Compound & Space group & Case & Method & Remark & Top optical phonon [cm-1] \\
\hline
SnLa$_2$CaO$_6$ & No. 146 & - & r2SCAN & without LO-TO splitting & 639 \\
SnZr$_2$ & No. 194 & - & HISS & without LO-TO splitting & 232 \\
Mo2SnC & P-6m2 & - & PET-OMAD-S (machine-learned potential) & without LO-TO splitting & 629 \\
Mg$_4$SSe$_2$Te & No. 12 & - & PBEsol & without LO-TO splitting & 326 \\
Li$_2$KCs$_3$P$_2$ & No. 6 & shear strain of +3.38% between the [001] and [010] directions & r2SCAN & without LO-TO splitting & 515 \\
IrPt4 & I4/m & - & MACE-MPA-0 (machine-learned potential) & without LO-TO splitting & 161 \\
In$_2$Al$_2$PAs$_3$ & No. 12 & (001)-plane biaxial strain: +3.6%, cell clamped out of plane & PBEsol & without LO-TO splitting & 225 \\
ZnAgCaSi$_2$ & No. 119 & - & PET-OMat-S (machine-learned potential) & without LO-TO splitting & 447 \\